{"formula": "Rh-Cu compound Rh5Cu", "sg": "C2/m", "case": "(110) surface, 10.2 Å film", "xc": "BEEF-vdW", "electron work function [eV]": 4.85}
{"formula": "hafnium carbide Hf2C", "sg": "R-3m", "case": "(11-20) surface, 4.9 Å film", "xc": "MACE-MPA-0 (machine-learned potential)", "surface energy γ [J/m^2]": 2.35}